First-principles data

r2SCAN meta-GGA run on MgSnTeO6 [P312] (remark: doubtful) finished: harmonic average of the effective mass of holes over crystal directions = 3.398 mₑ
mBEEF run on orthorhombic Al2 Ga1 In3 Sb6 [Pmm2] finished: calculated Eg^dir = 0.427 eV
GW (G0W0 from r2SCAN) run on In3AlN4 [R3m] finished: calculated bandgap = 0.71 eV
PET-MAD-S 1.6 (machine-learned potential) run on trigonal Al3 As2 Bi2 Ga1 [P3m1] finished: heat of formation = -0.19 eV atom⁻¹